Relaxed structures from a DFT study of the aqueous cleavage of the In-N bond of In(OH)2(H2O)-NHIn(OH)2(H2O) (a cluster model of InN) by HF with H3O⁺; 3 further explicit waters, its parts already together

They can include metastable forms and fragments. Learned potentials proposed many of the starting structures.

An intermediate (1 F, 19 H, 2 In, 1 N and 10 O atoms, charge +1, singlet), relaxed in B3LYP-D4 in a continuum of water:
33
pbc="F F F"
O -1.23 1.495 -3.255
In -0.387 0.9 -1.456
O -2.334 1.252 -0.319
O -0.509 -1.239 -1.707
N 0.586 0.767 0.488
In -0.211 -0.67 1.926
O -1.98 0.5 2.109
O 1.678 -1.907 1.466
O 1.774 0.718 -2.412
F -0.534 -1.985 3.487
O 0.081 3.224 -1.305
O 1.043 0.423 3.566
O 2.016 -1.779 -1.202
O -1.216 -2.149 0.543
H -1.266 0.731 -3.85
H -2.288 0.936 0.661
H -0.958 -1.506 -2.522
H 1.049 -1.738 -1.474
H 0.541 1.689 0.932
H -2.706 0.001 2.511
H 1.599 -2.832 1.75
H 2.384 1.42 -2.132
H 2.144 -0.121 -2.05
H 0.769 0.171 4.464
H 1.863 -1.935 0.484
H -0.164 3.627 -0.456
H 1.582 0.588 0.336
H 0.979 1.392 3.538
H -3.096 0.808 -0.721
H -0.404 3.73 -1.978
H 2.393 -2.553 -1.647
H -2.18 -2.114 0.647
H -1.018 -1.846 -0.423

The products' complex (1 F, 19 H, 2 In, 1 N and 10 O atoms, charge +1, singlet), relaxed in B3LYP-D4 in a continuum of water:
33
pbc="F F F"
O 1.749 -0.651 -0.914
In 0.173 0.257 -2.186
O 1.865 1.64 -2.996
O -0.038 1.799 -0.637
N -1.249 1.512 -3.417
In -0.003 -0.511 2.427
O 0.918 -1.891 1.086
O -1.796 -0.534 1.291
O 0.711 1.361 1.683
F 1.444 -0.694 3.914
O 0.425 -1.099 -3.749
O -1.016 -2.248 3.647
O -1.484 -0.789 -1.169
O -1.225 0.751 3.992
H 2.306 -1.257 -1.427
H 2.283 1.28 -3.796
H 0.32 1.605 0.355
H 0.321 2.658 -0.905
H -1.358 1.138 -4.364
H 1.662 -2.338 1.515
H -2.335 0.249 1.474
H 1.677 1.405 1.74
H -0.93 2.481 -3.509
H -1.553 -2.829 3.084
H 2.591 1.764 -2.361
H 1.033 -1.802 -3.475
H -2.182 1.541 -2.995
H -0.375 -2.834 4.083
H 1.41 -1.197 -0.069
H -1.605 -0.667 -0.122
H -1.478 -1.744 -1.34
H -0.689 1.437 4.423
H -1.572 0.206 4.718

The reactants' complex (1 F, 19 H, 2 In, 1 N and 10 O atoms, charge +1, singlet), relaxed in B3LYP-D4 in a continuum of water:
33
pbc="F F F"
O 2.96 -0.876 2.403
In 1.405 -0.082 1.315
O 0.026 -1.935 1.525
O 2.027 -1.017 -0.672
N -0.344 0.92 0.519
In -1.47 -0.036 -1.087
O -2.907 -0.496 -2.508
O -2.857 1.899 -0.912
O 2.592 1.739 0.54
F 2.288 1.246 -1.947
O 0.838 0.837 3.382
O -0.158 1.098 -2.559
O -0.395 -1.897 -1.04
O -2.817 -0.837 0.692
H 3.546 -1.361 1.804
H -2.372 2.741 -0.908
H 1.186 -1.457 -1.003
H 2.193 -0.25 -1.286
H -0.994 1.091 1.291
H 3.533 1.69 0.773
H -3.468 1.962 -1.665
H -0.112 0.851 3.589
H -0.197 -2.163 0.566
H 0.832 1.165 -2.335
H -2.765 -1.405 -2.812
H 1.262 0.387 4.132
H -0.052 1.849 0.202
H -0.214 0.754 -3.464
H 0.469 -2.709 1.906
H -0.764 -2.568 -1.633
H 2.547 1.667 -0.467
H -3.544 -1.404 0.388
H -2.275 -1.402 1.272

The reactants' complex (1 F, 19 H, 2 In, 1 N and 10 O atoms, charge +1, singlet), relaxed in B3LYP-D4 in a continuum of water:
33
pbc="F F F"
O -0.916 2.179 -3.779
In -0.546 0.982 -2.155
O -2.644 1.424 -1.254
O -1.022 -1.057 -2.23
N 0.149 1.627 -0.216
In -0.335 0.176 1.356
O -2.4 0.552 1.191
O 1.862 -0.111 1.661
O 1.628 0.443 -2.624
F 2.873 -0.467 -0.612
O -0.13 1.658 3.096
O 1.938 -2.889 -0.323
O -0.433 -1.712 0.2
O -0.508 -1.265 3.122
H -0.133 2.198 -4.351
H -2.661 1.046 -0.306
H 0.436 -2.192 0.113
H -0.718 -1.519 -0.762
H -0.297 2.518 0.021
H -2.925 -0.23 1.419
H 2.074 -0.893 2.195
H 1.714 -0.207 -3.339
H 2.132 0.061 -1.83
H 2.411 -3.316 0.407
H 2.319 -0.244 0.758
H -0.844 2.319 3.119
H 1.155 1.813 -0.24
H 2.399 -2.019 -0.463
H -3.369 0.995 -1.734
H 0.698 2.168 3.083
H -1.967 -1.171 -2.409
H -1.102 -2.014 2.945
H -0.837 -0.854 3.939
